Computed values

## the reaction MoH(CO)2* → MoH(CO)* + CO* on Mo(110)
optB88-vdW//rev-vdW-DF2 results
remark: this method puts whole depositions too far uphill
ΔE_rxn (species adsorbed separately): 0.30 eV

## gas-phase reaction Sn(iPr)(NMe2)3 + H2O → Sn(NMe2)3(OH) + C3H8
PBE0-D3(BJ) results
remark: not checked against measurements
enthalpy change of the reaction at 298 K: -41.2 kJ mol⁻¹
entropy change of the reaction at 298 K and 1 bar: 35 J/(mol K)

## 2H-aluminium nitride, Mn replacing Al (Mn_Al)
HSE06 results
remark: this method missed its lab check
maximum stable charge state, q_max: 2 e
lowest stable net charge: -1 e

## bare RuAl(110), C atom (bonded to 3 H and C; 3.3 Å above the adsorbate-free surface's top heavy atom; one of 3 alike) of intact adsorbed Si(OEt)4, coverage 1.00 per nm²
r2SCAN ΔSCF on r2SCAN+rVV10 geometries results
remark: not checked against measurements; at best metastable, as a reacted form is lower
core-level C 1s binding-energy shift (relative to C bonded to 3 H and C in gaseous Si(OEt)4, after adding the adsorbate-free surface's work function): -0.87 eV
initial-state part of the C 1s shift (relative to C bonded to 3 H and C in gaseous Si(OEt)4, after adding the adsorbate-free surface's work function): 1.36 eV
final-state (screening) part of the C 1s shift (relative to C bonded to 3 H and C in gaseous Si(OEt)4, after adding the adsorbate-free surface's work function): -2.23 eV

## pristine (100) surface of TiN, inhibitor layer of trichloro(propyl)silane (bound by Si(nPr)Cl3 → SiC3H7Cl2* + Cl*), 1.78 nm² periodic slab model
RPBE//r2SCAN+rVV10 results
remark: r2SCAN+rVV10 missed its lab check on layers' densities and losses; its electronic state is in doubt
saturation coverage, until sites run out or further molecules gain over 0.6 eV less than the first: 1.7 molecules per nm²

## H-covered InP(001)-2×2, reaction Ga(C2H5)3(g) + H* → Ga(C2H5)2* + C2H6(g) (exchange with a surface group; the molecule's C atom bonds to the surface group's H atom, and the rest of the molecule stays on the surface) at a surface P atom, a single H on every dimer, surface cell of 1.39 nm²
r2SCAN+rVV10 results
remark: not checked against measurements
E_ads before reaction (negative = bound): -1.27 eV
energy of the separated products relative to the separated reactants: -1.64 eV
E_rxn with the gaseous product still adsorbed, relative to the separated reactants: -1.50 eV

## zinc-blende SiGe (F4̄3m, cubic), Nb replacing Si (Nb_Si), chemically ordered alloy, total spin moment of 1 μ_B in the 0 charge state and 2 μ_B in the -1 charge state
r2SCAN + one-dimensional multiphonon theory with HSE06 coupling results
remark: other routes probably dominate; such values missed their lab check badly, and real capture can be far faster
direct non-radiative multiphonon capture cross-section for holes at 300 K, defect initially in charge state -1: 2.2e-24 cm²

## 4H-carborundum, Re replacing Si (Re_Si), at the k site of Si, total magnetic moment 2 μ_B for q = +1 and 1 μ_B for q = 0
HISS results
remark: such values missed their lab check
relaxation energy in charge state +1, from the equilibrium geometry of charge state 0: 0.31 eV
Huang–Rhys factor in charge state +1, starting from the geometry of charge state 0: 6.8
effective phonon frequency ħΩ for charge state +1 in the +1/0 configuration coordinate diagram: 36 meV
relaxation energy in charge state 0, from the equilibrium geometry of charge state +1: 0.28 eV
Huang–Rhys factor in charge state 0, starting from the geometry of charge state +1: 6.4
effective phonon frequency ħΩ for charge state 0 in the +1/0 configuration coordinate diagram: 34 meV

## N* on clean Cu(100), coverage of 0.99 nm⁻²
rev-vdW-DF2 results
shortest bond from adsorbate N to surface Cu: 1.91 Å

## vacant O site in low-density amorphous InGaZnO₄ (mass density 5.53 g/cm³), EF − E_CBM = 0, Δμ = 0 with respect to ½O₂
HSE06 (relaxed in HSE06) results
remark: a learned potential made the glass; not checked against measurements
standard deviation over samples of the lowest formation energy plus long-range migration barrier, charge +2: 0.14 eV

## amorphous In-Ga-Zn oxide (In:Ga:Zn = 5:1:3), 11 O atoms (those within 4 Å of the defect) at interstitial H (charge -1; as H on metal; nearest metals Zn at 1.7 Å, In at 2.0 Å, In at 3.0 Å, Zn at 3.1 Å and In at 3.5 Å)
r²SCAN results
remark: not checked against measurements; a learned potential made the glass; usually not the lowest form at this charge; without the cell's charged background, about 0.2 eV higher per unit of positive charge
mean O 1s ΔBE (initial state, same atoms, defective minus defect-free): -0.19 eV

## BaIrIn2 (Cmcm), r2SCAN structure, axes a < c < b
r2SCAN+SOC + Boltzmann transport with a constant mean free path results
remark: not checked against measurements
transverse Lorentz-force magnetoresistance Δρ/ρ (mean over three axes, B × MFP = 100 T nm): 2.5 %
transverse Lorentz-force magnetoresistance Δρ/ρ (mean over three axes, B × MFP = 1000 T nm): 66 %
relative resistivity change from orbital motion in a longitudinal magnetic field, averaged over three axes at Bℓ = 100 T nm: 0.86 %
relative resistivity change from orbital motion in a longitudinal magnetic field, averaged over three axes at Bℓ = 1000 T nm: 15 %

## gas-phase electron-impact dissociative ionization e + RuCl₂Br → RuCl₂⁺ + Br + 2e
B2GP-PLYP-D3(BJ)//ωB97X-D3(BJ) results
remark: not checked against measurements
thermodynamic energy threshold E_thr at 0 K: 11.65 eV

## cyclo-CH(CH₂CH₃)CH₂CH₂CH₂CH₂ adsorbed on Ru(101̄5)
optB88-vdW//rev-vdW-DF2 results
remark: the same calculation in rev-vdW-DF2 missed its lab check on binding energies
adsorption free energy in the harmonic approximation at 200 °C and 10 Pa: 0.13 eV
adsorption free energy in the harmonic approximation at 300 °C and 10 Pa: 0.40 eV
adsorption free energy in the harmonic approximation at 400 °C and 10 Pa: 0.66 eV

## cubic tantalum(III) nitride (Fm3̄m, cubic), shear plane (001), shear direction [110], remaining stresses zero
r²SCAN results
remark: in r2SCAN the structure is unstable, or nearly so, even before it's strained
strain perpendicular to the slip plane at a shear strain of 35%: 1.5 %
strain perpendicular to the slip plane at a shear strain of 38.5%: 2.3 %
strain perpendicular to the slip plane at a shear strain of 40.2%: 3.0 %
strain perpendicular to the slip plane at a shear strain of 42%: 4.0 %
strain perpendicular to the slip plane at a shear strain of 42.9%: 4.7 %
strain perpendicular to the slip plane at a shear strain of 43.8%: 6.1 %

## amorphous Al2O3 with 7.2 OH per nm², reaction OH* + triazole → C2H2N3* + H2O (triazole = 1,2,4-triazole), 1.11 nm² cell
r2SCAN+rVV10 results
remark: not checked against measurements; one patch of a glass that a learned potential made; other bonds change too; the slab has a lower form
reaction energy before product desorption, relative to the separated reactants: -0.66 eV
reaction energy between isolated reactants and isolated products: 0.06 eV
desorption energy of the gaseous by-product: 0.72 eV